Ba2Ir0.467Sn0.533O4 (space group #139), random substitutional alloy / r²SCAN / ΔE_mix: 0.8 meV atom⁻¹ / alloy interaction parameter: 0.023 eV per shared site / net magnetic spin moment μ_spin: 0.07 μB/atom / volumetric mass density: 7.30 g/cc / volume expansion relative to Vegard's rule: 0.3 %
HfSe0.75S2.25 (space group #11), random substitutional alloy / r2SCAN+rVV10 / ΔE_mix: 8.1 meV atom⁻¹ / alloy interaction parameter: 0.058 eV per shared site / volumetric mass density: 6.03 g/cc / volume expansion relative to Vegard's rule: 0.6 %
Y0.125Gd0.875TiO3 (space group #62), random substitutional alloy / r2SCAN+U / ΔE_mix: 0.3 meV atom⁻¹ / alloy interaction parameter: 0.012 eV per shared site / net magnetic spin moment μ_spin: 1.02 μB/atom / volumetric mass density: 6.87 g/cc / volume expansion relative to Vegard's rule: 0.0 %
B0.633Ni0.367As (space group #216), random substitutional alloy / r²SCAN / ΔE_mix: 76.1 meV atom⁻¹ / alloy interaction parameter: 0.656 eV per shared site / net magnetic spin moment μ_spin: 0.02 μB/atom / volumetric mass density: 5.81 g/cc / volume expansion relative to Vegard's rule: -2.5 %
Gd2.167Y0.833GaO6 (space group #36), random substitutional alloy / r²SCAN / ΔE_mix: 1.3 meV atom⁻¹ / alloy interaction parameter: 0.021 eV per shared site / volumetric mass density: 7.04 g/cc / volume expansion relative to Vegard's rule: 0.0 %
Co0.733Fe0.267Al (space group #221), random substitutional alloy / r²SCAN / ΔE_mix: 9.6 meV atom⁻¹ / alloy interaction parameter: 0.099 eV per shared site / volumetric mass density: 6.23 g/cc / volume expansion relative to Vegard's rule: -3.2 %
Cu2Zn0.375Mg0.625SiS4 (space group #31), random substitutional alloy / r²SCAN / ΔE_mix: 1.2 meV atom⁻¹ / alloy interaction parameter: 0.042 eV per shared site / volumetric mass density: 3.65 g/cc / volume expansion relative to Vegard's rule: 0.0 %
YV0.75Fe0.25O3 (space group Pnma), random alloy / r2SCAN+U / ΔE_mix: 4.1 meV atom⁻¹ / alloy interaction parameter: 0.109 eV per shared site / net magnetic spin moment μ_spin: 0.00 μB/atom / volumetric mass density: 5.57 g/cc / volume expansion relative to Vegard's rule: -0.2 %
Sr2V0.75Sn0.25O4 (space group I4/mmm), random alloy / r2SCAN+U / ΔE_mix: 5.6 meV atom⁻¹ / alloy interaction parameter: 0.211 eV per shared site / net magnetic spin moment μ_spin: 0.00 μB/atom / volumetric mass density: 5.31 g/cc / volume expansion relative to Vegard's rule: 0.1 %
Y1.75Ca0.25Ru2O7 (space group #227), random substitutional alloy / r²SCAN / ΔE_mix: -8.9 meV atom⁻¹ / alloy interaction parameter: -0.449 eV per shared site / net magnetic spin moment μ_spin: 0.00 μB/atom / volumetric mass density: 6.09 g/cc / volume expansion relative to Vegard's rule: 0.0 %
Bi1.25Ru0.75Te3 (space group #166), random substitutional alloy / r2SCAN+rVV10 / ΔE_mix: 34.9 meV atom⁻¹ / alloy interaction parameter: 0.373 eV per shared site / volumetric mass density: 8.01 g/cc / volume expansion relative to Vegard's rule: -0.6 %
Zr3Si0.5As0.5 (space group P42/n), random alloy / r²SCAN / ΔE_mix: -5.8 meV atom⁻¹ / alloy interaction parameter: -0.093 eV per shared site / volumetric mass density: 6.52 g/cc / volume expansion relative to Vegard's rule: 0.0 %
Ba0.754Sr0.246O (space group Fm-3m), random alloy / r²SCAN / ΔE_mix: 17.7 meV atom⁻¹ / alloy interaction parameter: 0.191 eV per shared site / volumetric mass density: 5.78 g/cc / volume expansion relative to Vegard's rule: 0.2 %
V0.5Ta0.5B (space group #63), random substitutional alloy / r²SCAN / ΔE_mix: 51.1 meV atom⁻¹ / alloy interaction parameter: 0.409 eV per shared site / volumetric mass density: 10.32 g/cc / volume expansion relative to Vegard's rule: 1.4 %
Y0.65In0.35TaO4 (space group #13), random substitutional alloy / r²SCAN / ΔE_mix: 16.0 meV atom⁻¹ / alloy interaction parameter: 0.422 eV per shared site / volumetric mass density: 7.65 g/cc / volume expansion relative to Vegard's rule: 1.6 %
Ni1.5Fe0.5GeO4 (space group #227), random substitutional alloy / r2SCAN+U / ΔE_mix: 2.9 meV atom⁻¹ / alloy interaction parameter: 0.054 eV per shared site / net magnetic spin moment μ_spin: 0.00 μB/atom / volumetric mass density: 5.89 g/cc / volume expansion relative to Vegard's rule: 0.0 %